Simulation summary

Formula  System  Functional  Remark  Standard Gibbs energy change at 25 °C [kJ/mol]
the aqueous conversion of [Sn(C6H4O2)2(H2O)2] (distorted octahedral, singlet, ligand bound by 4 phenolic O) to [Sn(C6H4O2)(C6H5O2)(OH)(H2O)2] (octahedral, singlet, ligand bound by 3 phenolic O, protonated at phenolic O)  balanced by liquid water; ligand, in any protonation state: catecholate  ωB97M-V/SMD//B3LYP-D4 with no outer waters  not checked against measurements  14.3
aqueous conversion of [Co(C3H4N2)3(H2O)3]²⁺ (octahedral, quartet, ligand bound by 3 ring N, protonated at ring N ×3) to [Co(C3H4N2)3(H2O)3]²⁺ (octahedral, doublet, ligand bound by 3 ring N, protonated at ring N ×3)  ligand, in any protonation state: imidazole  LC-ωPBE-D3(BJ)/SMD//B3LYP-D4 with no outer waters  not checked against measurements  17.7
the aqueous conversion of [Cd(C3H4N2)2(H2O)4]²⁺ (octahedral, singlet, ligand bound by 2 ring N, protonated at ring N ×2) to [Cd(C3H4N2)2(H2O)3]²⁺ (trigonal bipyramidal, singlet, ligand bound by 2 ring N, protonated at ring N ×2)  balanced by liquid water; ligand, in any protonation state: pyrazole  LC-ωPBE-D3(BJ)/SMD//B3LYP-D4 with no outer waters  not checked against measurements  2.4
aqueous conversion of [Ba(HO2)(OH)(H2O)6] (distorted square antiprismatic, singlet, ligand bound by 1 OH, protonated at coordinated O) to [Ba(HO2)(OH)(H2O)4] (capped trigonal prismatic, singlet, ligand bound by 1 O and 1 OH, protonated at coordinated O)  balanced by liquid water; ligand, in any protonation state: peroxide  r2SCAN-D4/SMD//B3LYP-D4 with no outer waters  not checked against measurements  2.4
aqueous conversion of [Ru(C2H6O7P2)(H2O)4] (octahedral, singlet, ligand bound by 2 phosphoryl O, protonated at alcohol O and phosphoryl O ×2) to [Ru(C2H6O7P2)(H2O)5] (octahedral, singlet, ligand bound by 1 phosphoryl O, protonated at alcohol O and phosphoryl O ×2)  balanced by liquid water; ligand, in any protonation state: 1-hydroxyethane-1,1-diphosphonate  PBE0-D3(BJ)/SMD//B3LYP-D4 with no outer waters  not checked against measurements  3.4
the aqueous conversion of [Mo(C6H6O7)(OH)2(H2O)] (distorted octahedral, triplet, ligand bound by 1 alcohol OH and 2 carboxyl O, protonated at carboxyl O and coordinated alcohol O) to [MoO(C6H6O7)(H2O)3] (octahedral, singlet, ligand bound by 1 alcohol O and 1 carboxyl O, protonated at carboxyl O ×2)  balanced by liquid water; ligand, in any protonation state: citrate  LC-ωPBE-D3(BJ)/SMD//B3LYP-D4 with no outer waters  not checked against measurements  23.7
the aqueous conversion of [Ru(C2H3O2)(OH)(H2O)4] (octahedral, singlet, ligand bound by 1 carboxyl O) to [Ru(C2H3O2)(OH)(H2O)3] (octahedral, singlet, ligand bound by 2 carboxyl O)  balanced by liquid water; ligand, in any protonation state: acetate  r2SCAN-D4/SMD//B3LYP-D4 with no outer waters  not checked against measurements  5.7
aqueous conversion of [Bi(C3H4N2)2(H2O)6]³⁺ (distorted dodecahedral, singlet, ligand bound by 2 ring N, protonated at ring N ×2) to [Bi(C3H4N2)2(H2O)4]³⁺ (octahedral, singlet, ligand bound by 2 ring N, protonated at ring N ×2)  balanced by liquid water; ligand, in any protonation state: pyrazole  LC-ωPBE-D3(BJ)/SMD//B3LYP-D4 with no outer waters  not checked against measurements  -8.0
aqueous conversion of [Mo(C6H4O2)(H2O)4]⁺ (octahedral, quartet, ligand bound by 2 phenolic O) to [Mo(C6H5O2)(OH)(H2O)4]⁺ (octahedral, quartet, ligand bound by 1 phenolic O, protonated at phenolic O)  balanced by liquid water; ligand, in any protonation state: catecholate  PBE0-D3(BJ)/SMD//B3LYP-D4 with no outer waters  not checked against measurements; a structure keeps a stray imaginary mode  24.6
aqueous conversion of [Ti(C4H4O6)(H2O)4]⁺ (octahedral, doublet, ligand bound by 1 alcohol O and 1 carboxyl O, protonated at alcohol O and carboxyl O) to [Ti(C4H5O6)(OH)(H2O)4]⁺ (octahedral, doublet, ligand bound by 1 carboxyl O, protonated at alcohol O ×2 and carboxyl O)  balanced by liquid water; ligand, in any protonation state: L-tartrate  LC-ωPBE-D3(BJ)/SMD//B3LYP-D4 with no outer waters  not checked against measurements  27.7
aqueous conversion of [ScCl(H2O)5]²⁺ (octahedral, singlet) to [ScCl(H2O)6]²⁺ (pentagonal bipyramidal, singlet)  balanced with H2O(l)  r2SCAN-D4/SMD//B3LYP-D4 with no outer waters  not checked against measurements  7.6
aqueous conversion of [Zr(C6H5O)(OH)(H2O)6]²⁺ (dodecahedral, singlet, ligand bound by 1 phenolic O) to [Zr(C6H5O)(OH)(H2O)5]²⁺ (pentagonal bipyramidal, singlet, ligand bound by 1 phenolic O)  balanced by liquid water; ligand, in any protonation state: phenolate  PBE0-D3(BJ)/SMD//B3LYP-D4 with no outer waters  not checked against measurements  5.1
aqueous conversion of [Co(C7H4O3)(H2O)4] (octahedral, quartet, ligand bound by 1 carboxyl O and 1 phenolic O) to [Co(C7H4O3)(H2O)3] (trigonal bipyramidal, quartet, ligand bound by 1 carboxyl O and 1 phenolic O)  balanced by liquid water; ligand, in any protonation state: salicylate  LC-ωPBE-D3(BJ)/SMD//B3LYP-D4 with no outer waters  not checked against measurements  3.5
aqueous conversion of [CuI2(H2O)3] (square pyramidal, doublet) to [CuI2(H2O)2] (square planar, doublet)  balanced with H2O(l)  ωB97M-V/SMD//B3LYP-D4 with no outer waters  not checked against measurements  2.3
the aqueous conversion of [Sn(C2H9N2)(OH)(H2O)3]²⁺ (roughly square pyramidal, singlet, ligand bound by 1 amine N, protonated at amine N) to [Sn(C2H9N2)(OH)(H2O)2]²⁺ (seesaw, singlet, ligand bound by 1 amine N, protonated at amine N)  balanced by liquid water; ligand, in any protonation state: ethylenediamine  ωB97M-V/SMD//B3LYP-D4 with no outer waters  not checked against measurements  -8.1